Pt3NiGeSi3 in Pm (+1.6% biaxial strain in the (001) plane, other dimensions held) was studied in MACE-MPA-0 (machine-learned potential), where its E(ε) − E(0) equals 8.255 meV per atom and its average in-plane stress (σ_xx + σ_yy)/2 (tensile > 0) equals 5.278 GPa. PbGeS2 in Pmc21 (-1.5% uniaxial strain along [100]) was studied in rev-vdW-DF2, where its E(ε) − E(0) equals 0.877 meV per atom and its σ_uniaxial (tensile > 0) equals -0.775 GPa. ordered Mg0.6Zn0.4O in R-3m (uniaxial strain ∥ [1-100]: -2%) was studied in SevenNet-l3i5 (machine-learned potential), where its E(ε) − E(0) equals 2.756 meV per atom and its σ_uniaxial (tensile > 0) equals -4.524 GPa. Na4SnS4 in P-421c (+1% uniaxial strain along [110]) was studied in PET-OMAD-S (machine-learned potential), where its E(ε) − E(0) equals 0.240 meV per atom and its σ_uniaxial (tensile > 0) equals 0.322 GPa.